First-principles data

Rh in Fm-3m, Cl atom adsorption on the (111) surface, unreconstructed stepped (332) surface, 12.3 Å wide terraces, close-packed B steps with triangular microfacets, Cl adsorbed in hcp hollows at the terrace center every 8.0 Å parallel to the step, each bound to 3 terrace Rh
functional: PBEsol
height above the unrelaxed terrace: 1.80 Å
shortest Cl-Rh distance: 2.39 Å

initially bare Si(111), with adatoms and rest atoms (2×2), after adsorbing 7.8 I per nm², 1.53 nm² cell
functional: r²SCAN+rVV10
remark: a rebuilt layer, which a real surface needn't reach; from a provisional projection
mean ICOHP of the intact back bonds to Si before the modification (surface Si bonded to 1 I of the added atoms): -5.07 eV
mean ICOHP of the intact back bonds to Si after the modification (surface Si bonded to 1 I of the added atoms): -5.42 eV

Ru(10-10) with 1.1×10¹⁴ Cl/cm² on its terrace, etch step *RuCl + *Cl → RuCl2(g) (the Ru is an adatom, and takes Cl from the terrace), lateral cell area of 0.92 nm²
functional: transition-state theory on r²SCAN+rVV10
remark: not checked against measurements; r2SCAN+rVV10's magnetism here may be an artefact; the products lie above the transition state; the saddle may be that of another motion
log10 of the rate constant of crossing the barrier in s⁻¹ (25 °C): 5.1
log10 of the rate constant of crossing the barrier in s⁻¹ (250 °C): 8.4
log10 of the rate constant of crossing the barrier in s⁻¹ (600 °C): 10.1

sublimation Ho(O2CtBu)3(s) → Ho(O2CtBu)3(g), chain structure, space group P63/m, an ordered model of a disordered crystal
functional: rev-vdW-DF2
remark: this method missed its lab check on differences between like compounds; probably too high, as the crystal has no thermal expansion or disorder; the volume may be wrong, to judge by measurements; a very soft mode may overstate the entropy and pressure
sublimation entropy at 298 K and 1 bar: 310 J/(mol K)

Si substituting for Ru at the Σ3 (112)[1-10] symmetric tilt grain boundary in RuAl with the CsCl structure, solute coverage of one atom per 0.87 nm²
functional: RPBE
remark: not checked against measurements
segregation energy from a substitutional site in bulk RuAl (negative if bound) (most stable site): -0.72 eV

one Ir atom on free-standing monolayer 1T-PtSe2 with two Se vacancies, one in each face and as close as they can be
functional: HSE06+rVV10 on r²SCAN+rVV10 geometries
remark: not checked against measurements; leaving the opening costs more; a lower state that displaces an atom of the sheet isn't counted
barrier to pass through the sheet from its deepest site: 1.36 eV

bare (111)-oriented aluminum surface, O atom (bonded to C and Al, and to Al of the surface) of intact adsorbed AlMe2(OiPr), at a coverage of 0.91/nm²
functional: PBEsol ΔSCF on r²SCAN+rVV10 geometries
remark: not checked against measurements
core-level O 1s binding-energy shift (relative to O bonded to C and Al in gaseous AlMe2(OiPr), after adding the adsorbate-free surface's work function): -0.52 eV

Co diffusion along the Σ11 (332)[1-10] symmetric tilt grain boundary in fcc Cu
functional: RPBE
remark: the same calculation in r2SCAN missed its lab check
segregation energy from its most stable site in bulk Cu (negative if bound): 0.00 eV